Simulation summary

[PBEsol] Si: the Si(001) surface with 1 C, 1 Ge and 1 H added, structure 1d4b38: total energy change from the initial state = -3.35 eV